Computed values

## KGeSb in #186
DFT (LDA) results
single-crystal elastic constant C44: 17.59 GPa
frequency of the highest optical mode at Γ in the computed cell: 220.7 1/cm
Voigt-Reuss-Hill Poisson ratio ν_VRH: 0.249
polycrystalline P-wave velocity: 3.595 km s⁻¹
transverse wave speed cT in a polycrystalline solid: 2.079 km s⁻¹
Debye temperature derived from elastic moduli: 220.4 K

## Al2CuCo in #4
LAK results
remark: doubtful: it includes the strain energy of another functional's geometry
formation energy per atom: -0.24 eV atom⁻¹

## Cd3SSeTe in Cm
PET-OMat-S (machine-learned potential) results
isotropic shear modulus μ (Hill approximation): 15.14 GPa
Young's modulus E in the Hill approximation: 40.68 GPa
frequency of the highest optical mode at Γ in the computed cell: 248.5 1/cm

## Cu3TeSe in #25, 3 + 3 superlattice
DFT-PBEsol results
crystallographic density Dx: 7.561 g cm⁻³
avg. NN distance rNN: 2.482 angstrom
a-axis length: 3.907 angstrom
b-axis lattice constant: 11.67 angstrom
c: 5.739 angstrom
Te–neighbour distance averaged over the 5 closest atoms: 2.657 angstrom

## TiHfPb2N4 in #8, 1 + 1 superlattice
PET-OMat-S (machine-learned potential) results
mean atomic volume: 17.2 Å^3/atom

## AlGaP2 in P-4m2, 1 + 1 superlattice
revPBE results
directional harmonic mean hole mass ⟨1/mh*⟩⁻¹: 0.285 m_0

## YGdO3 in #156
DFT-PBEsol results
largest local magnetic moment (spin contribution): 6.774 μ_B

## MoS2, freestanding sheet
rev-vdW-DF2 results
CBM depth below vacuum: 4.36 eV

## BaSrZr2O6 in Fm-3m
DFT-PBEsol results
computed bandgap energy: 3.19 eV

## Au2Ag2Pt in #10, 1 + 1 superlattice
DFT-PBEsol results
computed bandgap energy: 0.00 eV

## Ga2SbAs in #31, 4 + 4 superlattice
DFT-PBE results
mean atomic volume: 26.9 Å^3/atom

## SnSe2 in I-42d
DFT-PBEsol results
formation energy per atom: -0.26 eV atom⁻¹
experiment: SnSe2 (P-3m1): formation enthalpy = -124.7 kJ/mol (298 K)

## TaTiCo4Al2 in P4/mmm, 2 + 2 superlattice
DFT-PBE results
density of states within about 0.4 eV of the Fermi energy: 0.807 states/eV per atom
spin polarisation of the electronic states near the Fermi level: 0.75 %

## TaMoS4 in #187
PBE+D3(BJ) results
computed bandgap energy: 0.00 eV

## ZrTaSi2 in Pmn21
PET-MAD-S 1.6 (machine-learned potential) results
formation energy per atom: -0.74 eV atom⁻¹

## LiAuB2C2 in P-3m1
rVV10 results
mean atomic volume: 10.8 Å^3/atom